First-principles data

compound	space group	functional	result	experiment
Hg5O4Cl2	P-1, triclinic	r2SCAN+D4	mass per unit volume 8.81 g/cm³; energy relative to competing phases 43 meV/atom	Hg5O4Cl2 (pinchite, Ibam): density = 9.5 g/cm³ (natural mineral specimen, specific gravity)
Tb2Au2Sn	P4/mbm, tetragonal	GGA-PBE	mass per unit volume 11.49 g/cm³; energy relative to competing phases 21 meV/atom; total density of states (TDOS) at E_F 0.44 per eV per atom	-
LiMnSnS4	P4122, tetragonal	r²SCAN	mass per unit volume 3.62 g/cm³; energy relative to competing phases 14 meV/atom; atomisation energy per atom 3.72 eV atom⁻¹	-
RbSmSe2	R-3m, rhombohedral	r2SCAN+rVV10	mass per unit volume 5.19 g/cm³; energy relative to competing phases -171 meV/atom	-
NaTl2Bi	P4/mmm	r²SCAN	mass per unit volume 9.07 g/cm³; energy relative to competing phases 45 meV/atom; atomisation energy per atom 2.04 eV atom⁻¹; total density of states (TDOS) at E_F 0.61 per eV per atom	-
Li4La5C2	I4/mmm	r2SCAN+rVV10	mass per unit volume 4.68 g/cm³; atomisation energy per atom 3.81 eV atom⁻¹	-
CoMnO3	Im-3, cubic	r²SCAN	mass per unit volume 5.89 g/cm³; atomisation energy per atom 4.83 eV atom⁻¹	-
K2CrS2	Ibam	r2SCAN+rVV10	mass per unit volume 2.47 g/cm³; atomisation energy per atom 3.49 eV atom⁻¹	-